Task: estimate the HSE06 on r²SCAN geometries result for a Zn atom (bonded to 4 O; 3.00 Å from the defect) at an O vacancy with one H 3.4 Å away (charge -1; as H on metal; the missing O was bonded to 3 In and 1 Zn; the metals nearest to the vacant site are In at 1.7 Å, Zn at 2.0 Å, Zn at 2.2 Å, Zn at 2.7 Å and Zn at 3.0 Å) in amorphous In-Zn-O with In:Zn = 1:3 (remark: such values missed their lab check; a learned potential made the glass; it may ionize in a larger cell; metals trap two of the electrons, and in HSE06 such forms are almost never as stable as charge +1).
Answer: QCC C_Q for Zn-67 -21.7 MHz

Task: estimate the HSE06 on r²SCAN geometries result for a Zn atom (bonded to 4 O; 3.84 Å from the defect) at an O vacancy (charge 0; the missing O was bonded to 3 In and 1 Zn; nearest metals In at 1.7 Å, Zn at 1.8 Å, In at 2.1 Å, In at 2.6 Å and Zn at 3.5 Å) in amorphous In-Ga-Zn oxide (In:Ga:Zn = 2:1:2) (remark: such values missed their lab check; a learned potential made the glass).
Answer: QCC C_Q for Zn-67 -25.2 MHz

Task: estimate the r2SCAN result for a Zn atom (bonded to 4 O; 2.69 Å from the defect) at interstitial H (charge -1; as a hydroxyl; nearest metals Ga at 2.4 Å, Zn at 2.7 Å, Ga at 2.8 Å, Ga at 3.0 Å and Ga at 3.0 Å) in amorphous Ga-Zn oxide (Ga:Zn = 2:1) (remark: such values missed their lab check; a learned potential made the glass; metals trap two of the electrons).
Answer: QCC C_Q for Zn-67 22.2 MHz and EFG asymmetry parameter η 0.42

Q: What does HSE06 on r²SCAN geometries give for a Zn atom (bonded to 4 O; 3.35 Å from the defect) at an O vacancy holding one H (charge -1; as H on metal; the missing O was bonded to 1 Ga and 2 Zn; nearest metals Zn at 1.4 Å, Ga at 1.6 Å, Zn at 2.3 Å, Zn at 3.2 Å and Zn at 3.3 Å) in amorphous Ga-Zn oxide (Ga:Zn = 1:2) (remark: such values missed their lab check; a learned potential made the glass; metals trap two of the electrons, and in HSE06 such forms are almost never as stable as charge +1)?
A: The QCC C_Q for Zn-67 is 32.1 MHz.

Task: estimate the HSE06 on r²SCAN geometries result for a Zn atom (bonded to 4 O; 3.91 Å from the defect) at interstitial H (charge -1; as H on metal; nearest metals Ga at 1.6 Å, Ga at 1.8 Å, Ga at 2.8 Å, In at 3.0 Å and Ga at 3.2 Å) in amorphous multicomponent oxide with In, Ga and Zn cations in a mole ratio of 1:2:1 (remark: such values missed their lab check; a learned potential made the glass; usually not the lowest form at this charge).
Answer: QCC C_Q for Zn-67 -18.9 MHz

Q: What does HSE06 on r²SCAN geometries give for a Zn atom (bonded to 4 O at 1.92 to 2.05 Å) in amorphous In-Ga-Zn oxide (In:Ga:Zn = 1:3:6) (defect-free, quenched sample 5) (remark: such values missed their lab check; a learned potential made the glass)?
A: The QCC C_Q for Zn-67 is 28.3 MHz.

Q: What does LAK on r²SCAN geometries give for a Zn atom (bonded to 4 O; 3.78 Å from the defect) at an O vacancy with one H 3.4 Å away (charge -1; as H on metal; the missing O was bonded to 1 Ga and 2 Zn; the metals nearest to the vacant site are Zn at 1.6 Å, Zn at 1.7 Å, Zn at 2.1 Å, Zn at 2.2 Å and Zn at 3.3 Å) in amorphous multicomponent oxide with In, Ga and Zn cations in a mole ratio of 1:1:4 (remark: such values missed their lab check; a learned potential made the glass; it may ionize in a larger cell; metals trap two of the electrons, and in HSE06 such forms are almost never as stable as charge +1; includes a lasting rearrangement of the glass)?
A: The QCC C_Q for Zn-67 is -21.9 MHz.

Task: estimate the HSE06 on r²SCAN geometries result for a Zn atom (bonded to 4 O; 3.53 Å from the defect) at an O vacancy holding one H (charge +1; as H on metal; the missing O was bonded to 3 In and 1 Zn; nearest metals In at 2.2 Å, In at 2.3 Å, Zn at 2.7 Å, In at 2.7 Å and Zn at 3.6 Å) in amorphous multicomponent oxide with In, Ga and Zn cations in a mole ratio of 10:1:1 (remark: such values missed their lab check; a learned potential made the glass).
Answer: QCC C_Q for Zn-67 20.7 MHz

Task: estimate the HSE06 on r²SCAN geometries result for a Zn atom (bonded to 4 O; 3.21 Å from the defect) at an O vacancy holding one H (charge -1; as H on metal; the missing O was bonded to 2 In, 1 Ga and 1 Zn; nearest metals Ga at 1.8 Å, In at 2.1 Å, In at 2.2 Å, Zn at 2.2 Å and In at 3.5 Å) in amorphous In-Ga-Zn oxide (In:Ga:Zn = 5:1:3) (remark: such values missed their lab check; a learned potential made the glass; it may ionize in a larger cell; metals trap two of the electrons, and in HSE06 such forms are almost never as stable as charge +1; the sign means little, as η is near 1).
Answer: QCC C_Q for Zn-67 -20.2 MHz

Q: What does HSE06 on r²SCAN geometries give for a Zn atom (with a share of the trapped electrons; neighbours O at 1.91 and 1.98 Å; nearest metal Zn at 2.46 Å; 1.92 Å from the defect) at an O vacancy holding one H (charge -1; as H on metal; the missing O was bonded to 5 Zn; nearest metals Zn at 1.8 Å, Zn at 1.9 Å, Zn at 2.1 Å, Zn at 2.2 Å and Zn at 2.3 Å) in amorphous In-Zn-O with In:Zn = 1:2 (remark: such values missed their lab check; a learned potential made the glass; it may ionize in a larger cell; metals trap two of the electrons, and in HSE06 such forms are almost never as stable as charge +1)?
A: The QCC C_Q for Zn-67 is 42.8 MHz and the EFG asymmetry parameter η is 0.57.

Task: estimate the r2SCAN result for a Zn atom (bonded to 4 O; 2.58 Å from the defect) at interstitial H (charge +1; as a hydroxyl; nearest metals Zn at 2.4 Å, Zn at 2.4 Å, Zn at 2.5 Å, Zn at 2.6 Å and Zn at 2.7 Å) in amorphous In-Zn-O with In:Zn = 1:5 (remark: such values missed their lab check; a learned potential made the glass; includes a lasting rearrangement of the glass).
Answer: QCC C_Q for Zn-67 19.1 MHz and EFG asymmetry parameter η 0.18

Task: estimate the r2SCAN result for a Zn atom (bonded to 4 O at 1.85 to 2.12 Å) in amorphous Ga-Zn oxide (Ga:Zn = 1:1) (defect-free, quenched sample 4) (remark: such values missed their lab check; a learned potential made the glass).
Answer: QCC C_Q for Zn-67 26.3 MHz and EFG asymmetry parameter η 0.65

Q: What does HSE06 on r²SCAN geometries give for a Zn atom (neighbours O at 1.92, 1.93, 2.02 and 2.03 Å; nearest metal Zn at 2.74 Å; 2.27 Å from the defect) at interstitial H (charge +1; as a hydroxyl; nearest metals Zn at 2.3 Å, In at 2.4 Å, In at 2.6 Å, In at 2.7 Å and In at 3.5 Å) in amorphous In-Ga-Zn oxide (In:Ga:Zn = 3:2:1) (remark: such values missed their lab check; a learned potential made the glass)?
A: The QCC C_Q for Zn-67 is -23.3 MHz and the EFG asymmetry parameter η is 0.84.

Task: estimate the LAK on r²SCAN geometries result for a Zn atom (bonded to 4 O; 3.10 Å from the defect) at interstitial H (charge +1; as a hydroxyl; nearest metals Ga at 2.4 Å, Ga at 2.6 Å, Ga at 2.8 Å, In at 3.1 Å and Zn at 3.1 Å) in amorphous In-Ga-Zn oxide (In:Ga:Zn = 2:1:1) (remark: such values missed their lab check; a learned potential made the glass).
Answer: QCC C_Q for Zn-67 -28.2 MHz

Task: estimate the r2SCAN result for a Zn atom (bonded to 5 O; to 4 O without the defect; 3.92 Å from the defect) at an O vacancy (charge +2; the missing O was bonded to 4 In; nearest metals In at 2.0 Å, In at 2.5 Å, In at 2.9 Å, In at 3.0 Å and Zn at 3.2 Å) in amorphous In-Zn oxide (In:Zn = 5:1) (remark: such values missed their lab check; a learned potential made the glass; includes a lasting rearrangement of the glass).
Answer: QCC C_Q for Zn-67 -14.8 MHz and EFG asymmetry parameter η 0.61

Q: What does HSE06 on r²SCAN geometries give for a Zn atom (bonded to 5 O at 1.92 to 2.40 Å) in amorphous In-Ga-Zn oxide (In:Ga:Zn = 5:1:6) (defect-free, quenched sample 7) (remark: such values missed their lab check; a learned potential made the glass; the sign means little, as η is near 1)?
A: The QCC C_Q for Zn-67 is 11.6 MHz.